Simulation summary

* amorphous In-Ga oxide (In:Ga = 1:2), In atom (with a share of the trapped electrons; neighbours O at 2.08, 2.13 and 2.26 Å; nearest metal Ga at 2.59 Å; 3.59 Å from the defect) at interstitial H (charge -1; as a hydroxyl; nearest metals In at 2.6 Å, In at 2.7 Å, Ga at 2.9 Å, Ga at 3.0 Å and Ga at 3.2 Å): r²SCAN (remark: such values missed their lab check, which had only other elements; a learned potential made the glass; metals trap two of the electrons, and in HSE06 such forms are almost never as stable as charge +1; includes a lasting rearrangement of the glass) ¹¹⁵In C_Q -424 MHz, EFG asymmetry parameter η 0.39
* a fault with a vector of about [0.44 -0.38 0.5], which began as the Al-rich antiphase boundary on (2 1 0) with displacement vector 1/2[1 -1 1] in CsCl-type OsAl: r2SCAN + Landauer transport (remark: this method missed its lab check on pure metals' clean boundaries; it slid to another displacement vector as it relaxed) area-normalized resistance 2.07 fΩ m², electron reflection coefficient R (mean) 73.5 %, G/A (Landauer) 0.3557 ×10¹⁵ S/m²
* H-terminated Si(111) except at the reaction site, reaction PH3(g) → PH2* + H* (dissociative adsorption) at two neighbouring top atoms (bare Si and bare Si), 1.15 nm² surface cell: rev-vdW-DF2//r2SCAN+rVV10 (remark: r2SCAN+rVV10 missed its lab check on barriers) E_a from the adsorbed state 0.10 eV, transition state energy with respect to the isolated reactants -1.04 eV, backward reaction barrier 1.58 eV
* fluorinated α-Al2O3(0001) with 10.2 F/nm², reaction Al* + 3 F* + 2 Ga(NMe2)3(g) → Al vacancy + AlF(NMe2)2(g) + 2 GaF(NMe2)2(g) at a top Al atom (originally bonded to 3 F and 3 O), for a reconstructed variant of the surface, lateral cell area 1.37 nm²: r2SCAN+rVV10 (remark: this method missed its lab check on which materials etch; the starting site has a lower form; the surface has many rebuilt forms, and lower ones may exist) ΔE_overall per atom removed 5.27 eV